First-principles data

At the harmonic transition-state theory on RPBE//rev-vdW-DF2 level, the dissociation of adsorbed CH3OH into adsorbed CH3O and H on Ru(0001) at an EtCp precoverage of 1.9 nm⁻² (1.59 nm² cell) shows a log10 of the forward rate coefficient in s⁻¹ at 200 °C of 2.0, a log10 of the forward rate coefficient in s⁻¹ at 300 °C of 3.7, a log10 of the forward rate coefficient in s⁻¹ at 400 °C of 4.9 and a log10 of the site-normalized backward rate constant in s⁻¹ at unit coverages, 300 °C of 2.1.